Calculated properties

| Compound | Case | Theory | Remark | Quadrupole coupling C_Q of ¹⁷O [MHz] |
|---|---|---|---|---|
| a-InGaZnO₄ | O atom (bonded to 1 In, 1 Ga and 1 Zn; 2.88 Å from the defect) at an O vacancy holding one H (charge +1; as H on metal; the missing O was bonded to 2 In, 1 Ga and 1 Zn; nearest metals Ga at 2.0 Å, In at 2.3 Å, Zn at 2.3 Å, In at 2.4 Å and Zn at 3.3 Å) | LAK on r2SCAN geometries | such values missed their lab check; a learned potential made the glass | 3.79 |